DFT results

Within PBEsol ΔSCF on r2SCAN+rVV10 geometries, a Hf atom (in C6H17HfN3; bonded to 3 N and C, and to 2 O of the surface) of the adsorbed product of the step O-Hf(NMe2)3* + O → O-Hf(NMe2)2(NMeCH2)* + OH (earlier: Hf(NMe2)4 binds at O-H and loses NMe2 as HNMe2) on hydroxylated monoclinic HfO2(-111), with 2.3 terminal OH and 2.3 bridging OH per nm² (coverage 0.76 per nm²) (remark: its lab check passed, but had no case like this; the product may have lower forms; less sure for a transition metal in a compound) is found to have a Hf 4f7/2 core-level shift with respect to the substrate line of -0.70 eV. An Al atom (in a molecule with no bond to the surface; bonded to O and 2 C) of intact adsorbed AlMe2(OiPr) on 1 ML H(fcc)/Ru(0001) (surface coverage 0.99 nm⁻²) was studied in r2SCAN ΔSCF on r2SCAN+rVV10 geometries (remark: not checked against measurements; at best metastable, as a reacted form is lower; a charge-transfer final state, so the main line may lie higher), where its core-level Al 2p3/2 binding-energy shift (relative to Al bonded to O and 2 C in gaseous AlMe2(OiPr), after adding the adsorbate-free surface's work function) equals -1.54 eV and its final-state (screening) part of the Al 2p3/2 shift (relative to Al bonded to O and 2 C in gaseous AlMe2(OiPr), after adding the adsorbate-free surface's work function) equals -1.74 eV. Within transition-state theory on HSE06-D3(BJ)//r2SCAN+rVV10 with a ωB97M-V cluster correction, the etch step (*O)2SiF2 + CF4(g) → (*O)SiF3 + *OCF3 (CF4 breaking the Si-O back bond; once the site has reacted with 1 HF) on non-crystalline SiO2 bearing 4.1 fluorine atoms per nm² (central Si with r(Si–F) = 1.56, 1.57 Å and r(Si–O) = 1.60, 1.60 Å before reaction, scissile bond 1.60 Å, A_cell = 1.45 nm²) (remark: r2SCAN+rVV10 missed its lab check on barriers; one patch of a glass that a learned potential made; one site of one small amorphous model; the surface is metastable, as it has a lower form) is found to have a log10 of the reaction rate per free site in s⁻¹ from the gas phase at 1 Torr and 25 °C of -51.9, a log10 of the reaction rate per free site in s⁻¹ from the gas phase at 1 Torr and 250 °C of -28.8, a log10 of the reaction rate per free site in s⁻¹ from the gas phase at 1 Torr and 600 °C of -16.4, a common logarithm of the rate coefficient in s⁻¹ for crossing the barrier from the adsorbed state at 25 °C of -44.1 and a common logarithm of the rate coefficient in s⁻¹ for crossing the barrier from the adsorbed state at 250 °C of -20.1. the product complex of the gas-phase silylation WOF4 + Si2Cl6 → WO(SiCl3)F3 + SiCl3F (singlet) was studied in PW6B95-D3(BJ)//ωB97X-D3(BJ) (remark: not checked against measurements), where its ΔH(298 K) relative to separated reactants equals -37.3 kJ mol⁻¹. The F-Sc pair (F_C–Sc_Si) in 4H-SiC (4H polytype, charge +2, on the C site with 4 Si at 1.88 to 1.90 Å and the Si site with 4 C at 1.88 to 1.89 Å, atom: F with 3 Si at 1.87 to 2.35 Å and 1 Sc at 2.09 Å, part of the defect) was studied in HSE06 ΔSCF on r2SCAN geometries (remark: such values missed their lab check, which had only other elements), where its F 1s core-level shift with respect to F_C in the +1 charge state equals 1.11 eV. an O atom in an interstitial position near the boundary between orthorhombic Hf0.5Zr0.5O2(100) and amorphous Al2O3 (0.6 Å into the orthorhombic Hf0.5Zr0.5O2 from interface 1, bonded to 1 Hf + 1 O + 1 Zr at charge 0, bonded to 2 Al + 1 Hf + 1 Zr at charge -2) was studied in HSE (remark: one site in one model; a metastable level; the defect moves or rebonds away from this site; this method missed its lab check), where its trap energy above the o-Hf0.5Zr0.5O2 valence band maximum, 0/-1 transition equals 3.05 eV, its (0/-1) transition level below the conduction band minimum of orthorhombic Hf0.5Zr0.5O2 equals 2.52 eV, its (0/-1) charge transition level above the VBM of amorphous Al2O3 equals 2.73 eV and its E_C − E_t (0/-1, a-Al2O3) equals 2.71 eV. Within HSE, the F-Zr pair (F_O–Zr_Al) in corundum (Al2O3) (charge -1, spin 1/2, about C1 symmetry, nucleus: O with 4 Al at 1.86 to 1.99 Å, 3.27 Å from the atom with the most spin) is found to have a ¹⁷O hyperfine coupling (A_xx + A_yy + A_zz)/3 of -22.2 MHz, an electron–nuclear dipolar coupling constant T for ¹⁷O (A∥ = A_iso + 2T) of -2.33 MHz, a ¹⁷O NQCC of 2.38 MHz, a quadrupolar asymmetry parameter η_Q of 0.50, a Voronoi spin population of the atom of 0.025 electrons and a s-orbital spin population in the atom's PAW sphere of 0.002 electrons. A C atom (bonded to 2 O and C) of intact adsorbed tBuCOOH on hydroxylated monoclinic ZrO2(-111), with 4.5 bridging OH per nm² (coverage 0.75 per nm²) was studied in r2SCAN ΔSCF on r2SCAN+rVV10 geometries (remark: its lab check passed, but had no case like this; at best metastable, as a reacted form is lower; less sure, as electrons probably drifted into a level that the hole pulls down), where its binding energy E_b of the carbon 1s level with respect to the vacuum level of the surface without adsorbates (calibrated to one measured line) equals 293.75 eV. Within r2SCAN ΔSCF, an In atom (neighbours O at 2.04, 2.09, 2.15 and 2.16 Å; H at 1.86 Å; nearest metal Ga at 3.15 Å; 1.86 Å from the defect) at interstitial H (charge -1; as H on metal; nearest metals In at 1.9 Å, In at 2.0 Å, In at 2.7 Å, In at 2.9 Å and In at 3.5 Å) in a-In–Ga–Zn–O with cation ratio In:Ga:Zn = 4:1:1 (remark: not checked against measurements; a learned potential made the glass; usually not the lowest form at this charge; without the cell's charged background, about 0.2 eV higher per unit of positive charge) is found to have a core-electron binding energy shift ΔCEBE of In 3d from the In mean in the defect-free film of -0.06 eV. Within GGA-PBEsol, the band of the O-H stretch of OH bonded to Si (one mode per cell) at the reacting site after the step H2O(g) → OH* + H* (at the two atoms of one dimer (bare Si and bare Ge)) on clean Si(001)-2×1 (2.4 nm² cell) (remark: not checked against measurements; the product may have lower forms; rough, from few k-points) is found to have a per-cell infrared absorption intensity summed over x and y in the surface plane of 100 km/mol. A Ga atom (with a share of the trapped electrons; neighbours O at 1.90, 1.95 and 1.96 Å; nearest metal Ga at 2.57 Å; 1.74 Å from the defect) at an O vacancy holding one H (charge -1; as H on metal; the missing O was bonded to 3 Ga; nearest metals Ga at 1.6 Å, Ga at 1.7 Å, Ga at 2.2 Å, Ga at 3.2 Å and Ga at 3.3 Å) in amorphous Ga-Zn oxide (Ga:Zn = 5:1) was studied in r²SCAN (remark: not checked against measurements; a learned potential made the glass; metals trap two of the electrons; without the cell's charged background, about 0.2 eV higher per unit of positive charge; with the core hole its sign may differ), where its initial-state chemical shift of the Ga 1s binding energy from its mean in the defect-free film equals 0.06 eV and its Ga 1s binding energy shift in the initial-state approximation, relative to the same atom without the defect equals -0.16 eV. a freestanding Hf0.5Zr0.5O2 membrane with (111) faces and 5 cation layers, derived from the monoclinic P21/c polymorph (cations ordered in alternating Hf and Zr planes, 3 HCl per surface, in-plane cell area 49 Å²) was studied in r2SCAN+rVV10 (remark: not checked against measurements), where its mean metal–ligand bond distance ⟨d⟩ in metal layer 1 numbered from the surface and averaged over the two faces equals 2.172 angstrom, its mean metal–ligand bond distance ⟨d⟩ in metal layer 2 numbered from the surface and averaged over the two faces equals 2.130 angstrom and its mean metal–ligand bond distance ⟨d⟩ in metal layer 3 numbered from the surface and averaged over the two faces equals 2.132 angstrom. Within r²SCAN, magnesium substituted for nickel at the (011) twin boundary in MnP-structured NiSi (3.01 at/nm² of solute) (remark: the solute changed the boundary's structure) is found to have a min. Mg-Si interatomic distance, d_min of 2.54 angstrom, a min. Mg-Ni interatomic distance, d_min of 2.61 angstrom, a QTAIM (Bader) atomic charge of the Mg solute of 1.60 e and an extra boundary-normal displacement of the grains compared with the clean boundary (positive = expansion) of 0.38 angstrom. a Ge vacancy near the interface of HfO2/SiO2 on Si0.75Ge0.25(001) strained in-plane to Si (d = 1.7 Å from interface 4 into Si0.75Ge0.25, bottom (001) face of Si0.75Ge0.25 facing SiO2, 4-fold Si coordination) was studied in HISS (remark: one site in one model; shallow levels aren't counted; includes a wider rearrangement of the stack; the defect moves or rebonds away from this site), where its q (E_VBM ≤ E_F ≤ E_CBM, Si0.75Ge0.25) equals 0.00 e. The Mg-Sn pair (Mg_Ga–Sn_Ga) in GaAs (global-minimum configuration found for each charge state) was studied in r²SCAN, where its defect relaxation volume for q = 0 equals 18.5 Å^3, its biaxial strain coefficient of the defect formation energy ((001) plane, tensile positive), lowest value over all orientations, charge state 0 equals -97 meV/%, its (dE_f/dε_∥)_max over orientations, (001) biaxial strain, tension positive, q = 0 equals -93 meV/%, its minimum ∂E_form/∂ε over orientations, uniaxial tension along [110] with lateral relaxation, charge state 0 equals -49 meV/% and its strain derivative of the defect formation energy for uniaxial stress along [110] (tensile strain positive), charge state 0, maximum over defect orientations equals -43 meV/%. Within optB88-vdW//rev-vdW-DF2, the decomposition of adsorbed CH2N to adsorbed HCN and adsorbed H on aluminum-terminated θ-CuAl2(001) with 8.2 preadsorbed nitrogen atoms per square nanometer (surface cell area 1.46 nm²) (remark: the same calculation in rev-vdW-DF2 missed its lab check on clean surfaces' barriers; the surface itself rearranges; the layer rearranges into a higher form than its reference, and a lower one may exist; the layer has a lower arrangement that the search missed; the search may have missed a lower arrangement of the layer; may include a further rebuilding of the surface) is found to have a barrier height from the adsorbed reactant to the transition state of 1.14 eV. A Zr atom (bonded to 1 H at 1.83 Å and 4 O at 1.97 to 2.18 Å; bonded to the added H; 1.1 Å into the amorphous SiO2 from the SiO2/ZrO2 interface nearest the channel's upper face) at interstitial H (charge -1; 2.7 Å into the amorphous SiO2 from the SiO2/ZrO2 interface nearest the channel's upper face) in a stack of ZrO2 on SiO2/Si(001) was studied in HSE06 ΔSCF (remark: atoms' shifts narrowly missed their lab check; one small model of the interface; a final state kept from drawing electrons into an empty level; without the defect, a final state kept from drawing electrons into an empty level), where its E_B(Zr 3d, with defect) − E_B(Zr 3d, same atom without defect) equals -1.01 eV. Within rev-vdW-DF2, NH2NH* on hfac-precovered Rh(211) (1.7 hfac/nm²) (1.78 nm² cell, hfac: hexafluoroacetylacetonate) (remark: this method missed its lab check on clean surfaces; the layer rearranges into a higher form than its reference, and a lower one may exist; the layer has a lower arrangement that the search missed; the search may have missed a lower arrangement of the layer) is found to have an E_f (vs. NH3(g), H2(g)) of 0.19 eV. the first transition state in the aqueous cleavage of the Si-Si bond of SiH2(SiH3)-SiH3 (a cluster model of silicon) by F⁻ (6 further explicit waters, etchant at 1 mol/L, associative path; at this point: Si-F forms) was studied in B3LYP-D4/C-PCM, where its r(Si–Si_leaving) equals 2.414 angstrom, its imaginary-mode frequency ν_i (magnitude) equals 96 cm^-1, its forming Si–F bond distance equals 2.144 angstrom and its angle between the forming bond and the leaving-group bond equals 178 degrees. the reaction NiCl2* + H* → NiCl* + HCl* on Al/Ni-terminated NiAl(110) precovered with 12.8 H per nm² (0.94 nm² cell) was studied in rev-vdW-DF2 (remark: this method puts whole depositions too far uphill; the layer rearranges into a higher form than its reference, and a lower one may exist), where its ΔE of reaction with adsorbates at infinite separation equals 0.75 eV. Within ωB97X-D3(BJ), the reactant complex of the gas-phase protolysis Al(CH3CH(CH3)O)(CH3)2 + PH3 → Al(CH3CH(CH3)O)(CH3)(PH2) + CH4 (singlet) is found to have a molar entropy at 298 K and 1 bar referenced to the isolated reactants of -152.5 J/(mol K) and a net charge of the first reactant fragment from Hirshfeld population analysis of -0.26 e. A C atom (bonded to H and 2 C, and to Ir of the surface; C-C 1.44 to 1.48 Å, C-surface Ir 2.21 Å) of intact adsorbed (1,3-cyclohexadiene)(methylcyclopentadienyl)iridium on clean Ir(111) surface (surface coverage 0.98 nm⁻²) was studied in r2SCAN ΔSCF on r2SCAN+rVV10 geometries (remark: its lab check passed, but had no case like this; partly dissociated, with a bond stretched by over 18%), where its C 1s binding energy (referenced to the Fermi level, calibrated to one measured line) equals 284.11 eV. Within GGA-PBEsol, the band of the scissor of SH2 bonded to Zn (2 modes per cell) at the reacting site after the step S-H* + HfCl4 → S-HfCl3* + HCl on zinc-blende ZnS(110), with one H2S for each top Zn, a third of them split into SH and H (1.2 nm² cell) (remark: the product may have lower forms) is found to have a mean harmonic wavenumber weighted by IR intensity of 1087 cm^-1. the gas-phase dissociation ScEt2(NH2) → ScEt2 + NH2 was studied in PBE0-D3(BJ)//ωB97X-D3(BJ) (remark: not checked against measurements), where its dissociation energy at 0 K equals 4.30 eV. A Zn atom (bonded to 4 O; 3.00 Å from the defect) at interstitial H (charge -1; as a hydroxyl; nearest metals In at 2.4 Å, In at 2.5 Å, Zn at 2.6 Å, In at 2.7 Å and In at 2.8 Å) in amorphous In-Zn oxide (In:Zn = 2:1) was studied in r²SCAN (remark: not checked against measurements; a learned potential made the glass; it may ionize in a larger cell; metals trap two of the electrons, and in HSE06 such forms are almost never as stable as charge +1; includes a lasting rearrangement of the glass; without the cell's charged background, about 0.2 eV higher per unit of positive charge; with the core hole its sign may differ), where its initial-state chemical shift of the Zn 1s binding energy from its mean in the defect-free film equals -0.04 eV and its Zn 1s binding energy shift in the initial-state approximation, relative to the same atom without the defect equals 0.01 eV. Within PBEsol ΔSCF on HSE06 geometries, a Hf atom (bonded to 6 O at 2.06 to 2.23 Å; 1.9 Å from the defect's centre; 1.5 Å into the monoclinic HfO2 from the interface) at an O vacancy (charge +1; spin moment 1 μB; 0.7 Å into the monoclinic HfO2 from the interface) in a stack of m-HfO2(001) on a-SiO2 (remark: atoms' shifts narrowly missed their lab check; one small model of the interface; the frozen core made Hf's shifts 21% too large in test molecules) is found to have an initial-state Hf 4f binding energy shift relative to the same atom in the defect-free structure of 0.82 eV and a Hf 4f ΔBE, final-state part (with defect minus without, same atom) of -0.37 eV. Within r2SCAN+rVV10, a shorted capacitor of polar (Pca21) ZrO2 (111) between Ru(0001) electrodes (6 cation planes thick, hcp Ru strained to fit the film, abrupt single-domain model, polarization counted from cubic fluorite, with 1/2 O added for each outermost cation at its top interface, polarized toward the top interface, at the interface that the polarization points away from) (remark: not checked against measurements) is found to have an interplanar distance from the film's interfacial cation layer to the nearest electrode plane of 2.90 angstrom, an intralayer buckling of the electrode's 1st layer of 0.16 angstrom, an areal charge density σ of the nearer electrode half from Bader analysis of 1.50 e/nm², a ⟨q_Bader⟩ of the film's outermost O atoms of -1.24 e and a signed distance from the film's outermost cation plane to its outermost oxygen atom (outward positive) of 1.00 angstrom. Within LC-ωPBE-D3(BJ)/SMD//B3LYP-D4, the aqueous cleavage of the Si-N bond of SiF3-NHSi(NH2)3 (a cluster model of silicon nitride) by HF with H3O⁺ (3 further explicit waters, etchant at 1 mol/L, its parts already together, associative path) (remark: this method missed its lab check) is found to have a G(reactant complex) − G(separated reactants) at 25 °C of -30.4 kJ mol⁻¹, a ΔG‡(TS1) relative to separated reactants (Si–F formation + 2 H transfers, 25 °C) of -16.6 kJ mol⁻¹, a free energy of intermediate 1 (adduct) at 25 °C with respect to the separated reactants of -83.1 kJ mol⁻¹, a G(TS2) − G(separated reactants) for H transfer at 25 °C of -43.4 kJ mol⁻¹, a ΔG(IM2) relative to isolated reactants (adduct, T = 25 °C) of -63.4 kJ mol⁻¹ and a TS3 free energy referenced to the free reactants (Si-O bond making, 25 °C) of -46.7 kJ mol⁻¹. Within vdW-DF2, C5H5N/bare TaC(100) (associative (non-dissociative) adsorption at 0.78 nm⁻²) is found to have a shortest bond length between an N atom of the adsorbate and an Ta atom of the surface of 2.41 angstrom. α-In2Se3-prototype monolayer GaInSSe2 (top to bottom Se-In-S-Ga-Se) (polar starting point (bottom metal in tetrahedra, top metal in octahedra), relaxed) was studied in r2SCAN+rVV10 (remark: not checked against measurements), where its d(Ga–S) for 4-fold coordinated Ga equals 2.20 angstrom, its d(Ga–Se) for 4-fold coordinated Ga equals 2.49 angstrom, its d(In–Se) for 6-fold coordinated In equals 2.63 angstrom and its d(In–S) for 6-fold coordinated In equals 2.77 angstrom. Within B2GP-PLYP-D3(BJ)//ωB97X-D3(BJ), gaseous La(OH)(OiPr)2 (name: hydroxodiisopropoxolanthanum) (remark: not checked against measurements) is found to have a vertical IP of 9.12 eV, an adiabatic IE of 8.22 eV, a vertical electron affinity EA_v of 0.34 eV, an adiabatic electron affinity of 0.43 eV and an anion vertical electron detachment energy (VEDE) of 0.56 eV. Within HSE, the P interstitial (P_i) in rhombohedral Bi2Te3 (remark: a lower state may be missing; spin-orbit coupling matters here, and is left out; this method missed its lab check) is found to have a (-1/+3) transition level above the valence band of 0.49 eV and a (-1/+3) transition level below the conduction band of 0.37 eV.